{"compound": "zinc-blende Si₀.₅Ge₀.₅", "space_group": "F4̄3m", "system": "point defect Hᵢ, an ordered alloy, charge 0, spin 1/2, about C3v symmetry, nucleus: Ge with 4 Si at 2.38 to 2.41 Å and 1 H at 2.69 Å, 3.86 Å from the atom with the most spin, mean of 3 alike", "method": "DD-PBE0 on HSE06 geometries", "remark": "this charge is never the stable one; probably depends on the cell's size; sensitive to the k-mesh; the isotropic part lacks core polarization", "a_iso(⁷³Ge) [MHz]": -3.44, "⁷³Ge anisotropic hf coupling A_aniso (A∥ = A_iso + 2A_aniso) [MHz]": -1.07}